First-principles data

Calculations on RhCu₃ [No. 65] with DFT (PBE) (remark: doubtful: it includes the strain energy of another functional's geometry) yield a formation enthalpy of 0.05 eV/atom.

With PET-OMat-S (machine-learned potential), we obtain for Mn3Co5 [Im-3m] a formation enthalpy of -0.01 eV/atom.

With TPSS, we obtain for ReSSe [No. 186] (remark: doubtful: it includes the strain energy of another functional's geometry) a formation enthalpy of -0.15 eV/atom.

Calculations on FeNi₃GaAl₃ [No. 99] with WC yield a formation enthalpy of -0.50 eV/atom.

Calculations on B₄Al₄N₅P₃ [No. 6] with RPBE (remark: doubtful: it includes the strain energy of another functional's geometry) yield a formation enthalpy of -0.49 eV/atom.

With DFT (PBE), we obtain for BAlNP [Pmc21] a formation enthalpy of -0.59 eV/atom.

With DFT (PBE), we obtain for ordered PbHf₀.₅Ti₀.₅O₃ [No. 123] (remark: doubtful: it includes the strain energy of another functional's geometry) a formation enthalpy of -2.42 eV/atom.

Calculations on InGa2Al2N5 [Cm] with DFT-LDA yield a formation enthalpy of -1.18 eV/atom.

Calculations on ordered Cd₀.₅Zn₀.₅S [No. 115] with PET-OMat-S (machine-learned potential) yield a formation enthalpy of -0.72 eV/atom.

With r2SCAN+D4, we obtain for Hg₂Sb₂Te₅ [No. 164] (remark: doubtful: it includes the strain energy of another functional's geometry) a formation enthalpy of -0.10 eV/atom.

Calculations on ordered CsGeCl₁.₅Br₁.₅ [No. 115] with DFT-LDA (remark: doubtful: it includes the strain energy of another functional's geometry) yield a formation enthalpy of -1.47 eV/atom.

With revTPSS, we obtain for Ca2TiSnO6 [Pmm2] (remark: doubtful: it includes the strain energy of another functional's geometry) a formation enthalpy of -2.66 eV/atom.

With r2SCAN meta-GGA, we obtain for ordered Sr₀.₅Ca₀.₅Hf₀.₅Zr₀.₅O₃ [No. 216] a formation enthalpy of -3.59 eV/atom.

With DFT (PBE), we obtain for Lu12V3In2 [I4/mmm] a formation enthalpy of -0.01 eV/atom.

Calculations on rutile hafnium oxide [No. 136] with DFT (PBE) yield a formation enthalpy of -3.44 eV/atom. In the lab, HfO2 (phase not stated) shows a formation enthalpy of -273.6 kcal/mol (298.15 K, combustion calorimetry).

With DFT (PBE), we obtain for LaMoSb3 [Pbcm] a formation enthalpy of -0.48 eV/atom.

Calculations on NaBaHfBiO₆ [No. 129] with r2SCAN meta-GGA yield a formation enthalpy of -2.49 eV/atom.

Calculations on RuNiSi2 [P21] with DFT (PBEsol) yield a formation enthalpy of -0.69 eV/atom.

With PBE+U, we obtain for Mn2Ni3O8 [C2/m] a formation enthalpy of -1.34 eV/atom.

Calculations on MnFePdNi [No. 99] with SevenNet-0 (machine-learned potential) yield a formation enthalpy of 0.07 eV/atom.

Calculations on TiTaNbN3 [Imm2] with rSCAN (remark: doubtful: it includes the strain energy of another functional's geometry) yield a formation enthalpy of -1.38 eV/atom.

Calculations on ordered In₀.₅Al₀.₅N [No. 156] with MACE-MPA-0 (machine-learned potential) yield a formation enthalpy of -0.60 eV/atom.

With DFT (PBEsol), we obtain for RuCo₂PdSi₈ [No. 47] a formation enthalpy of -0.47 eV/atom.

With DFT (PBEsol), we obtain for LiAgTaNbO₆ [No. 146] a formation enthalpy of -2.32 eV/atom.